First-principles data

RhAgP2O8 in C2/m; r2SCAN meta-GGA; shortest distance from O to its first shell of neighbours: 1.502 Å; longest distance from O to its first shell of neighbours: 1.564 Å
TiCaGe2O7 in C2; HSE06 hybrid DFT; shortest distance from O to its first shell of neighbours: 1.720 Å; longest distance from O to its first shell of neighbours: 1.927 Å
alpha-tungsten trioxide in P4/ncc; DFT (PBEsol); shortest distance from O to its first shell of neighbours: 1.772 Å; longest distance from O to its first shell of neighbours: 1.901 Å
Ag5BiO5 in C2/m; r2SCAN meta-GGA; shortest distance from O to its first shell of neighbours: 2.112 Å; longest distance from O to its first shell of neighbours: 2.415 Å